Simulation summary

| Formula | Symmetry | Theory | Hole mass (harmonic mean over directions) [m_e] |
|---|---|---|---|
| SrGeF | C2/m, No. 12 | GGA-PBEsol | 0.974 |
| GaCd<sub>2</sub>AgSe<sub>4</sub> | I-42m, No. 121 | r2SCAN+rVV10 | 0.268 |
| ordered InGa<sub>0.5</sub>Al<sub>0.5</sub>Se<sub>3</sub> | C2/c, No. 15 | r2SCAN+rVV10 | 1.171 |
| BaCuAs | P213 | r²SCAN | 0.857 |